Computed values

Within r²SCAN on r²SCAN+rVV10 geometries, a free-standing (001) slab of antipolar orthorhombic (Pbca) HfO$_{2}$ with 6 cation layers (indexed on a 10.0 × 5.2 × 5.0 Å cell, bare, doped with 2 N for O and 1 O vacancy per 52 Å² cell, dopants in the outermost cation layer) (remark: the same calculation in r2SCAN+rVV10 missed its lab check; includes a rearrangement of a face with the dopants in the middle) is found to have a segregation energy from the film's middle (negative if favorable) of -1.098 eV per N.